Compound; Symmetry; System; Functional; Remark; Result
3C-SiC; -; Mn(Si), 3C polytype, charge -1, spin 2, about Cs symmetry, nucleus: Si with 4 C at 1.86 to 1.90 Å, 3.07 Å from the atom with the most spin, mean of 4 alike, the lower in isotropic coupling's size of 2 such; HSE06; the isotropic part lacks core polarization; "smallest-magnitude principal value of the ²⁹Si hyperfine tensor -6.66 MHz; ²⁹Si principal hyperfine coupling constant (intermediate in magnitude) -7.04 MHz; ²⁹Si A-tensor eigenvalue of greatest magnitude -8.60 MHz"
PtAl2; Fm-3m; free-standing 0.83 nm thick (110) film, 4 atomic layers; r2SCAN; this method missed its lab check on elements' work functions; workfunction ϕ 4.56 eV
CH3CH2CH2CH3 adsorbed on RuAl(110) exposing both Al and Ru atoms; -; -; detailed balance with unit sticking on r2SCAN+rVV10//rev-vdW-DF2; "the same calculation in rev-vdW-DF2 missed its lab check on binding energies; the slab's lower magnetic state isn't used"; "common logarithm of the desorption rate coefficient k_des in s⁻¹ at 200 °C 8.1; common logarithm of the desorption rate coefficient k_des in s⁻¹ at 300 °C 9.4; common logarithm of the desorption rate coefficient k_des in s⁻¹ at 400 °C 10.3"
amorphous Ga-Zn oxide (Ga:Zn = 1:5); -; "O atom (bonded to 1 Ga and 3 Zn; to 1 Ga and 2 Zn without the defect; 3.00 Å from the defect) at an O vacancy holding two H (charge 0; as two H on metals; the missing O was bonded to 4 Zn; nearest metals Zn at 1.6 Å, Zn at 2.1 Å, Zn at 2.1 Å, Zn at 2.7 Å and Zn at 3.5 Å)"; r2SCAN; "such values missed their lab check; a learned potential made the glass; includes a lasting rearrangement of the glass; the sign means little, as η is near 1"; "¹⁷O quadrupole coupling constant (C_Q) 2.64 MHz; quadrupolar asymmetry parameter η_Q 0.94"